Computed values

According to DFT (r2SCAN), the (101) surface of Nb8Au (I4/mmm) (9.5 Å film) has a work function of 3.61 eV.
At the DFT-PBEsol level, the (110) surface of MgY5Sc4 (P4/mmm) (9.7 Å film) shows a work function of 2.97 eV.
According to hybrid DFT (HSE06), a (100) slab of RbKSb2S4 (C2) (11.4 Å thick) has a mean distance to the nearest neighbour of 2.601 Å, a distance between the film's outermost nuclei of 10.66 Å and a shortest distance between two atoms of 2.397 Å.
According to DFT-PBEsol, Fr2Ni3S4 (Fmmm) has a volume of 24.6 Å³ per atom.